{"compound": "dissociative electron capture by gaseous RuO2I to give RuO2 + I⁻", "method": "B2GP-PLYP-D3(BJ)//ωB97X-D3(BJ)", "remark": "not checked against measurements", "reaction threshold energy from thermochemistry at 0 K [eV]": -0.40}
{"compound": "gas-phase dissociative ionization e⁻ + GeMe2Br → GeMeBr⁺ + CH3 + 2 e⁻", "method": "CCSD(T)//ωB97X-D3(BJ)", "remark": "not checked against measurements", "reaction threshold energy from thermochemistry at 0 K [eV]": 10.43}
{"compound": "gas-phase dissociative electron attachment e⁻ + InCl(OtBu) → InCl + OtBu⁻", "method": "ωB97M-V//ωB97X-D3(BJ)", "remark": "not checked against measurements", "reaction threshold energy from thermochemistry at 0 K [eV]": -0.63}
{"compound": "the gas-phase ion-pair formation e⁻ + GaH(OMe) → Ga(OMe)⁺ + H⁻ + e⁻", "method": "B2GP-PLYP-D3(BJ)//ωB97X-D3(BJ)", "remark": "not checked against measurements", "reaction threshold energy from thermochemistry at 0 K [eV]": 9.54}